At the r²SCAN+rVV10//rev-vdW-DF2 level, Ir(111) with adsorbed BH2OC(CF3)(CHC(CF3)(O)) (remark: the same calculation in rev-vdW-DF2 missed its lab check on binding energies; a bond is so stretched that an adsorbate may be little more than its pieces; some starts fell apart, so it may be short-lived) shows a harmonic free energy of adsorption at 10 Pa (200 °C) of -1.39 eV, a harmonic free energy of adsorption at 10 Pa (300 °C) of -1.08 eV and a harmonic free energy of adsorption at 10 Pa (400 °C) of -0.78 eV.
According to rev-vdW-DF2, SiH3CH3 adspecies on the Si termination of tetragonal MoSi2(112) (remark: this method missed its lab check on binding energies) has a harmonic free energy of adsorption at 10 Pa (200 °C) of 0.72 eV, a harmonic free energy of adsorption at 10 Pa (300 °C) of 0.93 eV and a harmonic free energy of adsorption at 10 Pa (400 °C) of 1.13 eV.
According to rev-vdW-DF2, CH3CH2CH2CH3* on Co/Si-terminated CoSi(100) (remark: this method missed its lab check on binding energies) has a harmonic free energy of adsorption at 10 Pa (200 °C) of 0.57 eV, a harmonic free energy of adsorption at 10 Pa (300 °C) of 0.80 eV and a harmonic free energy of adsorption at 10 Pa (400 °C) of 1.03 eV.
According to RPBE//rev-vdW-DF2, adsorbed AlHBr2 on Mo(110) (remark: the same calculation in rev-vdW-DF2 missed its lab check on binding energies; some starts fell apart, so it may be short-lived) has a harmonic free energy of adsorption at 10 Pa (200 °C) of -0.65 eV, a harmonic free energy of adsorption at 10 Pa (300 °C) of -0.39 eV and a harmonic free energy of adsorption at 10 Pa (400 °C) of -0.14 eV.
According to r²SCAN+rVV10//rev-vdW-DF2, SiBr4* on TiSi2(131) (C54 phase, Si/Ti termination, cell with a < b < c) (remark: the same calculation in rev-vdW-DF2 missed its lab check on binding energies; a pose with a barely broken bond is lower; some starts fell apart, so it may be short-lived) has a harmonic free energy of adsorption at 10 Pa (200 °C) of 0.35 eV, a harmonic free energy of adsorption at 10 Pa (300 °C) of 0.59 eV and a harmonic free energy of adsorption at 10 Pa (400 °C) of 0.81 eV.
According to r²SCAN+rVV10//rev-vdW-DF2, adsorbed RuCl3 on Ru(0001) (remark: the same calculation in rev-vdW-DF2 missed its lab check on binding energies; some starts fell apart, so it may be short-lived) has a harmonic free energy of adsorption at 10 Pa (200 °C) of -3.85 eV, a harmonic free energy of adsorption at 10 Pa (300 °C) of -3.57 eV and a harmonic free energy of adsorption at 10 Pa (400 °C) of -3.29 eV.
According to optB88-vdW//rev-vdW-DF2, H2/Al3Ti(110) (Al-terminated) (remark: the same calculation in rev-vdW-DF2 missed its lab check on binding energies) has a harmonic free energy of adsorption at 10 Pa (200 °C) of 0.60 eV, a harmonic free energy of adsorption at 10 Pa (300 °C) of 0.73 eV and a harmonic free energy of adsorption at 10 Pa (400 °C) of 0.85 eV.
At the rev-vdW-DF2 level, CH2CCH2 adspecies on the Si termination of tetragonal WSi2(112) (remark: this method missed its lab check on binding energies) shows a harmonic free energy of adsorption at 10 Pa (200 °C) of -0.65 eV, a harmonic free energy of adsorption at 10 Pa (300 °C) of -0.37 eV and a harmonic free energy of adsorption at 10 Pa (400 °C) of -0.09 eV.
According to r²SCAN+rVV10//rev-vdW-DF2, CH3CHO* on Al/Co-terminated CoAl(110) (remark: the same calculation in rev-vdW-DF2 missed its lab check on binding energies; the slab's lower magnetic state isn't used) has a harmonic free energy of adsorption at 10 Pa (200 °C) of -0.53 eV, a harmonic free energy of adsorption at 10 Pa (300 °C) of -0.25 eV and a harmonic free energy of adsorption at 10 Pa (400 °C) of 0.03 eV.
According to optB88-vdW//rev-vdW-DF2, SiHI3 adsorbed on δ-Ni2Si(100) (b < a < c setting) with Ni termination (remark: the same calculation in rev-vdW-DF2 missed its lab check on binding energies; some starts fell apart, so it may be short-lived) has a harmonic free energy of adsorption at 10 Pa (200 °C) of -1.02 eV, a harmonic free energy of adsorption at 10 Pa (300 °C) of -0.75 eV and a harmonic free energy of adsorption at 10 Pa (400 °C) of -0.49 eV.
At the rev-vdW-DF2 level, the Al/Rh-terminated RhAl(110) surface with adsorbed CpAl(N(CH3)2)2 (remark: this method missed its lab check on binding energies; some starts fell apart, so it may be short-lived) shows a harmonic free energy of adsorption at 10 Pa (200 °C) of -1.14 eV, a harmonic free energy of adsorption at 10 Pa (300 °C) of -0.77 eV and a harmonic free energy of adsorption at 10 Pa (400 °C) of -0.41 eV.
At the optB88-vdW//rev-vdW-DF2 level, CH3CH(CH3)NCHCHNH* on Ni/Si-terminated NiSi(111) (remark: the same calculation in rev-vdW-DF2 missed its lab check on binding energies; the surface itself rearranges) shows a harmonic free energy of adsorption at 10 Pa (200 °C) of -1.96 eV, a harmonic free energy of adsorption at 10 Pa (300 °C) of -1.63 eV and a harmonic free energy of adsorption at 10 Pa (400 °C) of -1.30 eV.
According to r²SCAN+rVV10//rev-vdW-DF2, CH3NCH2 adsorbed on Si-terminated ZrSi2(021) (axes c < a < b) (remark: the same calculation in rev-vdW-DF2 missed its lab check on binding energies) has a harmonic free energy of adsorption at 10 Pa (200 °C) of -0.58 eV, a harmonic free energy of adsorption at 10 Pa (300 °C) of -0.29 eV and a harmonic free energy of adsorption at 10 Pa (400 °C) of -0.02 eV.
At the rev-vdW-DF2 level, Ni(Me-amd)2 adsorbed on Al/Ni-terminated NiAl(110) (Me-amd: N,N'-dimethylacetamidinate) (remark: this method missed its lab check on binding energies) shows a harmonic free energy of adsorption at 10 Pa (200 °C) of -1.59 eV, a harmonic free energy of adsorption at 10 Pa (300 °C) of -1.23 eV and a harmonic free energy of adsorption at 10 Pa (400 °C) of -0.88 eV.
At the optB88-vdW//rev-vdW-DF2 level, SiCl3CH3/CoSi2(111) (Si-terminated) (remark: the same calculation in rev-vdW-DF2 missed its lab check on binding energies) shows a harmonic free energy of adsorption at 10 Pa (200 °C) of 0.69 eV, a harmonic free energy of adsorption at 10 Pa (300 °C) of 0.92 eV and a harmonic free energy of adsorption at 10 Pa (400 °C) of 1.16 eV.
At the RPBE//rev-vdW-DF2 level, TaBr4/Al3Ta(110) (Al-terminated) (remark: the same calculation in rev-vdW-DF2 missed its lab check on binding energies) shows a harmonic free energy of adsorption at 10 Pa (200 °C) of -0.45 eV, a harmonic free energy of adsorption at 10 Pa (300 °C) of -0.15 eV and a harmonic free energy of adsorption at 10 Pa (400 °C) of 0.14 eV.
At the optB88-vdW//rev-vdW-DF2 level, Ru(CO)4/RuAl(100) (Al-terminated) (remark: the same calculation in rev-vdW-DF2 missed its lab check on binding energies) shows a harmonic free energy of adsorption at 10 Pa (200 °C) of -1.75 eV, a harmonic free energy of adsorption at 10 Pa (300 °C) of -1.48 eV and a harmonic free energy of adsorption at 10 Pa (400 °C) of -1.20 eV.
According to rev-vdW-DF2, adsorbed CH3CN on Co(0001) (remark: this method missed its lab check on binding energies) has a harmonic free energy of adsorption at 10 Pa (200 °C) of -0.53 eV, a harmonic free energy of adsorption at 10 Pa (300 °C) of -0.28 eV and a harmonic free energy of adsorption at 10 Pa (400 °C) of -0.02 eV.
At the RPBE//rev-vdW-DF2 level, adsorbed Al(CH3CH(CH3)O)I2 on γ-TiAl(110) with Al termination (remark: the same calculation in rev-vdW-DF2 missed its lab check on binding energies; some starts fell apart, so it may be short-lived) shows a harmonic free energy of adsorption at 10 Pa (200 °C) of -0.01 eV, a harmonic free energy of adsorption at 10 Pa (300 °C) of 0.29 eV and a harmonic free energy of adsorption at 10 Pa (400 °C) of 0.59 eV.
According to r²SCAN+rVV10//rev-vdW-DF2, Al(C2H5)2(acac) on Al/Sc-terminated Al3Sc(111) (acac: acetylacetonate) (remark: the same calculation in rev-vdW-DF2 missed its lab check on binding energies) has a harmonic free energy of adsorption at 10 Pa (200 °C) of -0.03 eV, a harmonic free energy of adsorption at 10 Pa (300 °C) of 0.30 eV and a harmonic free energy of adsorption at 10 Pa (400 °C) of 0.63 eV.
According to r²SCAN+rVV10//rev-vdW-DF2, Al(hfac)I2 adsorbed on Al-terminated θ-CuAl2(001) (hfac: hexafluoroacetylacetonate) (remark: the same calculation in rev-vdW-DF2 missed its lab check on binding energies; an adsorbate has partly split; some starts fell apart, so it may be short-lived) has a harmonic free energy of adsorption at 10 Pa (200 °C) of -1.61 eV, a harmonic free energy of adsorption at 10 Pa (300 °C) of -1.30 eV and a harmonic free energy of adsorption at 10 Pa (400 °C) of -0.99 eV.
At the r²SCAN+rVV10//rev-vdW-DF2 level, C2H6 adsorbed on Al/Ir-terminated IrAl(110) (remark: the same calculation in rev-vdW-DF2 missed its lab check on binding energies) shows a harmonic free energy of adsorption at 10 Pa (200 °C) of 0.68 eV, a harmonic free energy of adsorption at 10 Pa (300 °C) of 0.87 eV and a harmonic free energy of adsorption at 10 Pa (400 °C) of 1.05 eV.
According to optB88-vdW//rev-vdW-DF2, chd adsorbed on Mo/N-terminated β-Mo2N(001) (chd: 1,3-cyclohexadiene) (remark: the same calculation in rev-vdW-DF2 missed its lab check on binding energies) has a harmonic free energy of adsorption at 10 Pa (200 °C) of -1.28 eV, a harmonic free energy of adsorption at 10 Pa (300 °C) of -0.99 eV and a harmonic free energy of adsorption at 10 Pa (400 °C) of -0.70 eV.
According to optB88-vdW//rev-vdW-DF2, CH2CCHCCH adsorbed on Si-terminated PtSi(011) (axes b < a < c) (remark: the same calculation in rev-vdW-DF2 missed its lab check on binding energies) has a harmonic free energy of adsorption at 10 Pa (200 °C) of -1.84 eV, a harmonic free energy of adsorption at 10 Pa (300 °C) of -1.55 eV and a harmonic free energy of adsorption at 10 Pa (400 °C) of -1.26 eV.